According to r2SCAN meta-GGA, protactinium tetrachloride [No. 141] has a max. atomic spin moment m_s of 1.041 Bohr magnetons.
At the HSE06 hybrid DFT level, Pr2O2Te [I4/mmm] shows a max. atomic spin moment m_s of 1.892 Bohr magnetons.